Simulation summary

AM05 predicts that $\mathrm{Nb_{V}}$ in B2 VRu (sublattice concentration 1/16) has a DOS within ~0.4 eV of E$_{F}$ of 1.517 states/eV per atom.